{"compound": "Ba₃HfO₉Zr₂", "space_group": "Cmmm, orthorhombic", "method": "SevenNet-l3i5 (machine-learned potential)", "modulus of rigidity (Hill average) [GPa]": 91.47, "Young's modulus (Voigt–Reuss–Hill average) [GPa]": 228.4, "ν_VRH": 0.249, "aggregate compressional wave velocity V_P [km/s]": 6.404, "v_t (polycrystal) [km/s]": 3.704, "θ_D from elastic constants [K]": 493.9}
{"compound": "InN₄SbSr₂", "space_group": "C2/m, monoclinic", "method": "PET-MAD-S 1.6+D3(BJ) (machine-learned potential)", "modulus of rigidity (Hill average) [GPa]": 77.72, "Young's modulus (Voigt–Reuss–Hill average) [GPa]": 196.3}
{"compound": "Bi₄Ca₂FeMo", "space_group": "P-4m2, tetragonal", "system": "4.5 GPa", "method": "GGA-PBE", "net magnetization [Bohr magnetons per atom]": 0.32}
{"compound": "GeMoSi", "space_group": "I4mm, tetragonal", "system": "+2% equibiaxial strain in (001)", "method": "GGA-PBE", "atomic volume [Å³ per atom]": 14.9}
{"compound": "Li2TaPO6", "space_group": "R3", "method": "CHGNet 0.3.0+D3(BJ) (machine-learned potential)", "atomic volume [Å³ per atom]": 9.4}
{"compound": "CaO₆SrZr₂", "space_group": "P4/mmm, tetragonal", "method": "GGA-PBEsol", "calculated lowest direct bandgap [eV]": 3.567}
{"compound": "O₃SbTi", "space_group": "R3m, rhombohedral", "method": "r²SCAN", "D_calc [g cm⁻³]": 5.279, "mean nearest-neighbour distance [angstrom]": 1.978, "a-axis length [angstrom]": 5.778, "c-axis lattice parameter [angstrom]": 7.103, "mean distance d_avg of the 3 nearest atoms from the Sb site [angstrom]": 2.028}
{"compound": "CN₃Zr₄", "space_group": "Cmmm, orthorhombic", "method": "GGA-PBE", "remark": "doubtful: it includes the strain energy of another functional's geometry", "heat of formation [eV per atom]": -1.58}
{"compound": "GeMnS₂", "space_group": "Pmmm, orthorhombic", "method": "WC", "max. atomic spin moment m_s [Bohr magnetons]": 3.990}
{"compound": "HfTiIr2Si4", "space_group": "Pm", "system": "at 4.5 GPa", "method": "RPBE", "density of states within about 0.2 eV of the Fermi energy [states/eV per atom]": 0.531}
{"compound": "LaPt2GeSi", "space_group": "Pmm2", "system": "+3% biaxial strain in the (100) plane", "method": "PET-OMat-S (machine-learned potential)", "atomic volume [Å³ per atom]": 19.6}
{"compound": "Fe2PtNi", "space_group": "Pmm2", "system": "-1% biaxial strain in the (010) plane", "method": "CHGNet 0.3.0 (machine-learned potential)", "atomic volume [Å³ per atom]": 12.4}
{"compound": "Hg₄Se₃Te", "space_group": "P3m1, trigonal", "method": "Stillinger-Weber (force field)", "compression modulus [GPa]": 48}
{"compound": "Ga3Sc2Sb5", "space_group": "Imm2", "method": "vdW-DF-C09", "calculated band gap E_g [eV]": 0.49}
{"compound": "AlBAs2", "space_group": "P-6m2", "method": "PBE+D3(BJ)", "a-axis length [angstrom]": 3.440, "c-axis lattice parameter [angstrom]": 27.75, "D_calc [g cm⁻³]": 4.382, "mean nearest-neighbour distance [angstrom]": 2.181}
{"compound": "Cr₅N₆Ta", "space_group": "P-6m2, hexagonal", "system": "12 GPa", "method": "PET-OMAD-S (machine-learned potential)", "atomic volume [Å³ per atom]": 8.1}
{"compound": "K2TeBr6", "space_group": "P4/mnc", "method": "PBE+D3(BJ)", "m_e* [m_0]": 0.62}
{"compound": "Li3Ag3Sn2", "space_group": "Pmm2", "method": "GGA-PBE", "atomic volume [Å³ per atom]": 18.4}
{"compound": "AsMnPt", "space_group": "P-62m, hexagonal", "system": "ferromagnetic (0001) sheets with alternating magnetization", "method": "GGA-PBE", "net magnetization [Bohr magnetons per atom]": 0.00}
{"compound": "CGe₂Si", "space_group": "P3m1, trigonal", "system": "1.5 GPa", "method": "revPBE", "density of states within about 0.2 eV of the Fermi energy [states/eV per atom]": 0.418, "average v_F [10⁵ m/s]": 6.355}
{"compound": "Ba₂O₆SnTi", "space_group": "P4/mmm, tetragonal", "method": "HSEsol", "calculated band gap E_g [eV]": 3.07}
{"compound": "BaO₆SrTiZr", "space_group": "P4₂/mmc, tetragonal", "method": "HSEsol", "remark": "doubtful: it includes the strain energy of another functional's geometry", "energy per atom referenced to the F-43m atomic arrangement [meV/atom]": -2.003}
{"compound": "zincblende AsGa", "space_group": "F-43m, cubic", "method": "GW (G0W0@PBE)", "calculated lowest direct bandgap [eV]": 0.616, "expt.": "band gap = 1.4 eV (cubic, 298 K)"}
{"compound": "HgMgS₄Zn₂", "space_group": "P3m1, trigonal", "method": "PET-OMat-S (machine-learned potential)", "compression modulus [GPa]": 59}
{"compound": "AgAlCd₂Te₄", "space_group": "Amm2, orthorhombic", "method": "GGA-PBEsol", "remark": "doubtful: the gap is so narrow that the bands may be inverted", "m_e* [m_0]": 0.06}
{"compound": "AuCuO₂Rb₆", "space_group": "P-6m2, hexagonal", "method": "PBEsol+D3(BJ)", "calculated band gap E_g [eV]": 1.06}
{"compound": "C₂N₃Nb₂W₃", "space_group": "P-6m2, hexagonal", "system": "(0001)-plane biaxial strain: +2%, cell clamped out of plane", "method": "r²SCAN", "mean nearest-neighbour distance [angstrom]": 2.207, "d_min(N–first shell) [angstrom]": 2.203, "longest N–neighbour distance in the first coordination sphere [angstrom]": 2.270}
{"compound": "B1 AlAs", "method": "GGA-PBE", "density of states within about 0.4 eV of the Fermi energy [states/eV per atom]": 0.393, "energy difference ΔE with respect to the zincblende phase [meV/atom]": 283.1}
{"compound": "AsClTi", "space_group": "P3m1, trigonal", "system": "+1% equibiaxial strain in (0001)", "method": "r2SCAN+rVV10", "calculated band gap E_g [eV]": 1.08}
{"compound": "In₄SSe₃", "system": "freestanding sheet, biaxial in-plane strain ε = +0.8%", "method": "r²SCAN", "remark": "doubtful", "IP [eV]": 6.22}
{"compound": "ZrWTe8", "space_group": "P422", "method": "PET-MAD-S 1.6 (machine-learned potential)", "modulus of rigidity (Hill average) [GPa]": 18.93, "Young's modulus (Voigt–Reuss–Hill average) [GPa]": 46.54, "elastic constant C11 [GPa]": 78.08, "elastic constant C12 [GPa]": 14.24, "elastic constant C13 [GPa]": -2.25, "elastic constant C33 [GPa]": 82.98}
{"compound": "AlLiO₆Sn₂", "space_group": "R3, rhombohedral", "system": "+2.4% equibiaxial strain in (0001)", "method": "rigid-ion Morse (force field)", "elastic strain energy [meV/atom]": 13.49, "avg. in-plane stress (+ = tension) [GPa]": 8.316}